HSE06+D3 gives C4H12F4O2Te2Sn2 (space group P-1) a volumetric mass density of 3.262 g/cm³, an average nearest-neighbor distance ⟨dNN⟩ of 1.436 Å, a lattice parameter a of 6.024 Å, a b of 7.476 Å, a lattice parameter c of 8.124 Å and an average distance from the Te site to its first coordination shell of 1.880 Å.
HSE06 gives RbKPb2Sb2 (space group P3m1) a volumetric mass density of 5.444 g/cm³, an average nearest-neighbor distance ⟨dNN⟩ of 3.190 Å, a lattice parameter a of 4.574 Å, a lattice parameter c of 13.17 Å and a mean bond length between the Sb site and its 3 nearest neighbours of 3.002 Å.
r2SCAN predicts that Be1 Hg5 S3 Se3 (space group P3m1) has a volumetric mass density of 7.223 g/cm³, an average nearest-neighbor distance ⟨dNN⟩ of 2.476 Å, a lattice parameter a of 4.141 Å, a lattice parameter c of 20.83 Å and a mean bond length between the Be site and its 4 nearest neighbours of 2.374 Å.
r2SCAN gives NiAg2Cu2Al5 (space group Cm) a volumetric mass density of 5.970 g/cm³, an average nearest-neighbor distance ⟨dNN⟩ of 2.487 Å, a lattice parameter a of 12.40 Å, a b of 4.123 Å, a lattice parameter c of 7.045 Å and a β angle of the conventional unit cell of 124.0 deg.
r2SCAN+rVV10 predicts that GeWS2Se2 (space group P-3m1) has a volumetric mass density of 6.559 g/cm³, an average nearest-neighbor distance ⟨dNN⟩ of 2.475 Å, a lattice parameter a of 3.383 Å, a lattice parameter c of 12.22 Å and a mean bond length between the Ge site and its 6 nearest neighbours of 2.398 Å.
r2SCAN gives Cd₃In intermetallic (space group Pm3̄m) (biaxial ε∥ = +0.8%, (001) plane) a volumetric mass density of 8.221 g/cm³, an average nearest-neighbor distance ⟨dNN⟩ of 3.175 Å, a minimum first-shell distance around Cd of 3.175 Å, a distance from cadmium to the furthest atom in its first coordination sphere of 3.202 Å and a lattice strain Δd/d0 of the (001) planes of -0.913 %.
rVV10 gives S2 Se2 Sn1 W1 (space group P3̄m1) a volumetric mass density of 6.443 g/cm³, an average nearest-neighbor distance ⟨dNN⟩ of 2.601 Å, a lattice parameter a of 3.598 Å, a lattice parameter c of 12.06 Å and a mean bond length between the W site and its 6 nearest neighbours of 2.614 Å.
r2SCAN predicts that lead cadmium tin selenide (PbCd₂SnSe₄) (space group Fmmm) has a volumetric mass density of 7.005 g/cm³, an average nearest-neighbor distance ⟨dNN⟩ of 2.883 Å, a lattice parameter a of 8.358 Å, a b of 11.79 Å and a lattice parameter c of 16.67 Å.
r2SCAN predicts that Mo₂Ni₃Au₃ intermetallic (space group Pmmn) has a volumetric mass density of 13.92 g/cm³, an average nearest-neighbor distance ⟨dNN⟩ of 2.548 Å, a lattice parameter a of 3.950 Å, a b of 7.840 Å, a lattice parameter c of 7.388 Å and a mean bond length between the Ni site and its 12 nearest neighbours of 2.649 Å.
r2SCAN predicts that niobium silicide (Nb₄Si₃) (space group I4/mmm) has a volumetric mass density of 6.751 g/cm³, an average nearest-neighbor distance ⟨dNN⟩ of 2.718 Å, a lattice parameter a of 3.395 Å, a lattice parameter c of 19.46 Å and an average distance from the Si site to its first coordination shell of 2.896 Å.
HSE06 gives calcium titanium lead oxide (CaTiPb₂O₆) (space group F4̄3m) a volumetric mass density of 7.538 g/cm³, an average nearest-neighbor distance ⟨dNN⟩ of 2.136 Å, a lattice parameter a of 8.078 Å and a mean bond length between the Ca site and its 12 nearest neighbours of 2.857 Å.
r2SCAN predicts that molybdenum ruthenium iridium oxide (MoRuIrO₆) (space group P3̄m1) (ordered P3̄m1 structure with 0% unlike-atom pairs) has a volumetric mass density of 9.188 g/cm³, an average nearest-neighbor distance ⟨dNN⟩ of 2.086 Å, a lattice parameter a of 3.489 Å and a lattice parameter c of 16.64 Å.
r2SCAN predicts that Al1 As3 In5 N3 (space group P3m1) has a volumetric mass density of 5.845 g/cm³, an average nearest-neighbor distance ⟨dNN⟩ of 2.249 Å, a lattice parameter a of 3.858 Å, a lattice parameter c of 19.12 Å and a mean bond length between the As site and its 4 nearest neighbours of 2.529 Å.
HSE06 gives C2 N4 Si1 (space group Pn3̄m) (biaxial ε∥ = +2%, (001) plane) a volumetric mass density of 1.236 g/cm³, an average nearest-neighbor distance ⟨dNN⟩ of 1.267 Å, a minimum first-shell distance around C of 1.199 Å, a distance from carbon to the furthest atom in its first coordination sphere of 1.199 Å and a lattice strain Δd/d0 of the (001) planes of -4.399 %.
r2SCAN gives ZrTi7S8 (space group P-6m2) a volumetric mass density of 4.636 g/cm³, an average nearest-neighbor distance ⟨dNN⟩ of 2.486 Å, a lattice parameter a of 6.592 Å, a lattice parameter c of 6.499 Å and a mean bond length between the Zr site and its 6 nearest neighbours of 2.553 Å.
r2SCAN predicts that NbCo3Ge2 (space group P63/mmc) has a volumetric mass density of 9.173 g/cm³, an average nearest-neighbor distance ⟨dNN⟩ of 2.414 Å, a lattice parameter a of 3.973 Å, a lattice parameter c of 10.99 Å and an average distance from the Co site to its first coordination shell of 2.584 Å.
HSE06 predicts that CsRbMgI4 (space group Cmmm) has a volumetric mass density of 3.884 g/cm³, an average nearest-neighbor distance ⟨dNN⟩ of 3.167 Å, a lattice parameter a of 8.304 Å, a b of 18.60 Å and a lattice parameter c of 8.308 Å.
HSE06 gives BeZn3TeS3 (space group Amm2) a volumetric mass density of 4.343 g/cm³, an average nearest-neighbor distance ⟨dNN⟩ of 2.269 Å, a lattice parameter a of 3.884 Å, a b of 7.701 Å, a lattice parameter c of 10.97 Å and a mean bond length between the Zn site and its 4 nearest neighbours of 2.407 Å.
r2SCAN gives Co₃Fe₃Cu₂ intermetallic (space group Cmmm) a volumetric mass density of 8.578 g/cm³, an average nearest-neighbor distance ⟨dNN⟩ of 2.491 Å, a lattice parameter a of 6.884 Å, a b of 7.296 Å, a lattice parameter c of 3.634 Å and a mean bond length between the Co site and its 12 nearest neighbours of 2.526 Å.
r2SCAN predicts that Ge2 Si4 Ta3 (space group C2) has a volumetric mass density of 9.873 g/cm³, an average nearest-neighbor distance ⟨dNN⟩ of 2.581 Å, a lattice parameter a of 4.845 Å, a b of 8.394 Å, a lattice parameter c of 6.620 Å and a β angle of the conventional unit cell of 90.09 deg.
r2SCAN+D3(BJ) predicts that Pt2 S2 Se4 Zr1 (space group P3m1) has a volumetric mass density of 7.288 g/cm³, an average nearest-neighbor distance ⟨dNN⟩ of 2.518 Å, a lattice parameter a of 3.688 Å, a lattice parameter c of 16.66 Å and a mean bond length between the Zr site and its 6 nearest neighbours of 2.619 Å.
r2SCAN gives titanium vanadium indium germanide (TiV₃In₂Ge₂) (space group P3m1) a volumetric mass density of 6.735 g/cm³, an average nearest-neighbor distance ⟨dNN⟩ of 2.533 Å, a lattice parameter a of 3.400 Å, a lattice parameter c of 14.18 Å and a mean bond length between the Ge site and its 6 nearest neighbours of 2.435 Å.
PBEsol gives iron cobalt silicide (Fe₂Co₂Si) (space group R3̄m) a volumetric mass density of 8.045 g/cm³, an average nearest-neighbor distance ⟨dNN⟩ of 2.372 Å, a lattice parameter a of 3.889 Å, a lattice parameter c of 12.18 Å and a mean bond length between the Si site and its 14 nearest neighbours of 2.555 Å.
r2SCAN gives Bi1 O4 Sc7 Se8 (space group I4mm) a volumetric mass density of 5.107 g/cm³, an average nearest-neighbor distance ⟨dNN⟩ of 2.385 Å, a lattice parameter a of 5.359 Å, a lattice parameter c of 27.61 Å and an average distance from the Se site to its first coordination shell of 2.720 Å.